ferroelectric orthorhombic HfO2, Mg_Hf–Sr_Hf complex
functional: r²SCAN
metastable (4-/3-) level relative to the valence band maximum: 1.22 eV